Q: What does HSE06 give for BaHgI2 in Fm-3m?
A: The computed least direct gap is 3.38 eV.

Task: estimate the HSE06 result for Be(NH2)2 in Ibam.
Answer: computed least direct gap 4.73 eV

Task: estimate the r2SCAN result for Ba₂HgN₂Zn in I4/mmm, #139.
Answer: formation energy -0.04 eV per atom

Q: What does r²SCAN+rVV10 give for CaGeSe₂ in Pm, #6?
A: The volume is 25.1 Å³ per atom.